| crystal | space group | functional | result |
|---|---|---|---|
| PtSn4 | P4/nbm | DFT (r2SCAN) | Bader volume averaged over Pt sites 24.2 Å3; Bader volume averaged over Sn sites 23.9 Å3 |
| Hf3Zr3TaN8 | R-3m | DFT (r2SCAN) | Bader volume averaged over Hf sites 10.9 Å3; Bader volume averaged over Zr sites 11.6 Å3; Bader volume averaged over Ta sites 9.9 Å3; Bader volume averaged over N sites 13.3 Å3 |
| MnMoO4 | I-4 | r²SCAN+U+rVV10 | Bader volume averaged over Mn sites 13.0 Å3; Bader volume averaged over Mo sites 11.5 Å3; Bader volume averaged over O sites 19.9 Å3 |
| V5Mo2Al2 | P-1 | DFT (r2SCAN) | Bader volume averaged over V sites 12.4 Å3; Bader volume averaged over Mo sites 18.6 Å3; Bader volume averaged over Al sites 14.3 Å3 |
| Sb(SO4)F3 | P2_12_12_1 | r²SCAN+rVV10 | Bader volume averaged over Sb sites 8.5 Å3; Bader volume averaged over S sites 3.6 Å3; Bader volume averaged over O sites 14.8 Å3; Bader volume averaged over F sites 15.6 Å3 |
| RaMg(CO3)2 | R-3m | DFT (r2SCAN) | Bader volume averaged over Ra sites 27.0 Å3; Bader volume averaged over Mg sites 4.6 Å3; Bader volume averaged over C sites 3.3 Å3; Bader volume averaged over O sites 14.6 Å3 |
| YAu3Si2 | C2/m | DFT (r2SCAN) | Bader volume averaged over Y sites 15.2 Å3; Bader volume averaged over Au sites 22.9 Å3; Bader volume averaged over Si sites 14.7 Å3 |
| Sr4AgSn8 | Pmm2 | DFT (r2SCAN) | Bader volume averaged over Sr sites 21.2 Å3; Bader volume averaged over Ag sites 25.0 Å3; Bader volume averaged over Sn sites 37.4 Å3 |
| NiTiTeO6 | P-31c | r²SCAN+U | Bader volume averaged over Ni sites 9.6 Å3; Bader volume averaged over Ti sites 6.8 Å3; Bader volume averaged over Te sites 8.4 Å3; Bader volume averaged over O sites 12.3 Å3 |
| Sc4CoRh3 | Pmmm | DFT (r2SCAN) | Bader volume averaged over Sc sites 10.3 Å3; Bader volume averaged over Co sites 19.7 Å3; Bader volume averaged over Rh sites 23.3 Å3 |
| Ni3Au2In2 | R-3m | DFT (r2SCAN) | Bader volume averaged over Ni sites 12.4 Å3; Bader volume averaged over Au sites 20.4 Å3; Bader volume averaged over In sites 16.0 Å3 |
| Mg2PdPt | Fm-3m | DFT (r2SCAN) | Bader volume averaged over Mg sites 5.2 Å3; Bader volume averaged over Pd sites 23.0 Å3; Bader volume averaged over Pt sites 28.7 Å3 |
| K2UO2S2 | C2/m | DFT (r2SCAN) | Bader volume averaged over K sites 20.8 Å3; Bader volume averaged over U sites 16.5 Å3; Bader volume averaged over O sites 16.7 Å3; Bader volume averaged over S sites 35.0 Å3 |
| La8Ag2Zn | C2/m | DFT (r2SCAN) | Bader volume averaged over La sites 30.8 Å3; Bader volume averaged over Ag sites 34.3 Å3; Bader volume averaged over Zn sites 32.6 Å3 |
| TiZn2Ga | P4/mmm | DFT (r2SCAN) | Bader volume averaged over Ti sites 10.9 Å3; Bader volume averaged over Zn sites 15.2 Å3; Bader volume averaged over Ga sites 17.3 Å3 |
| CaSe2 | Pa-3 | r²SCAN+rVV10 | Bader volume averaged over Ca sites 14.1 Å3; Bader volume averaged over Se sites 34.8 Å3 |